Calculations on M-gadolinium orthoniobate (transition: Néel) with r2SCAN fit to orders yield a Néel temperature in the mean-field approximation from a fit to the energies of magnetic configurations of 3.0 K, a Weiss temperature θ from a fit to spin-configuration energies of -4 K, a magnon bandwidth W from a fit to the energies of magnetic configurations of 0.000 meV and a magnon velocity from energy mapping of 0.10 km s⁻¹.

With r2SCAN fit to orders, we obtain for orthorhombic MgVO3 (No. 63) (transition: Néel) a Néel temperature in the mean-field approximation from a fit to the energies of magnetic configurations of 45 K, a Weiss temperature θ from a fit to spin-configuration energies of 41 K, a magnon bandwidth W from a fit to the energies of magnetic configurations of 46 meV and a magnon velocity from energy mapping of 1.9 km s⁻¹.